DFT results

We ran RPBE//rev-vdW-DF2 on CCHCCHO* dissociation into CCHO* and CHC* on Mo(321) (remark: not checked against measurements) and found that its reaction energy E_rxn, non-interacting separate adsorbates is -0.54 eV.

When the reaction aniline → C6H7N* (in which its C bonds to the surface's O) on Ru(0001), with a quarter layer of O in hcp hollows (2×2) (1.01 nm² cell) is calculated with rev-vdW-DF2//r2SCAN+rVV10 (remark: not checked against measurements), the energy of the adsorbed products relative to the separated reactants, with surface annealing is -1.53 eV.

When the reaction O-H* + AlHMe2 → O-AlHMe* + CH4 (AlHMe2 = hydridodimethylaluminium) on amorphous SiO2 with a methylated surface, used as a model of SiOCH, having 2.8 Si-CH3 and 1.4 OH per square nanometer (1.45 nm² of surface per supercell) is calculated with HSE06-D3(BJ)//r2SCAN+rVV10 (remark: not checked against measurements; one patch of a glass that a learned potential made; the slab may have a lower form), the energy change of reaction from isolated reactants to adsorbed products is -2.28 eV, the reaction energy from the separated reactants to the separated products is -2.07 eV and the E_des of the gaseous product is 0.21 eV.